First-principles data

gas-phase TiF4 + AlH(CH3)2 ligand-exchange product complex before dissociation into TiHF3 and Al(CH3)2F, singlet / PW6B95-D3(BJ)//ωB97X-D3(BJ) (remark: not checked against measurements) / enthalpy at 298 K relative to the separated reactants: -117.5 kJ/mol